Crystal & Space group & Method & Mean distance from the Mo site to its 13 nearest neighbours [Å] \\
\hline
MoPdSi2 (molybdenum palladium silicide) & #4 & PBEsol & 2.758 \\